First-principles data

## KRbU2O6 [Fm-3m]
HSE06 results
largest local magnetic moment (spin contribution): 1.069 μ_B
excess enthalpy over a mechanical mixture of Pm-3m RbUO3 and Pm-3m KUO3: 0.534 meV per atom

## tetragonal CaNiSb2(1 0 0) surface [P4/nmm, tetragonal], 10.8 Å thick film
PBEsol results
remark: doubtful
density of electronic states g(E) within roughly 0.2 eV on either side of the Fermi level: 0.660 states/eV per atom

## Mn3CoFe6Ni6 [I4mm]
HSE03 results
net spin moment: 2.24 μB per atom

## monoclinic Si5C [P2/m, monoclinic], neutral carbon vacancy (V_C), C-rich environment, 24 atoms per supercell
r2SCAN results
formation enthalpy: 0.40 eV